Calculated properties

Q: What does r2SCAN give for ordered Mg0.5Zn0.5O (Pmmn)?
A: The a-axis length is 2.999 Å, the b-axis length is 4.234 Å and the unit-cell parameter c is 11.99 Å.

Task: estimate the MEAM (force field) result for a CoPt(001) slab (C2/m) (17.7 Å slab).
Answer: surface energy 2.48 J m-2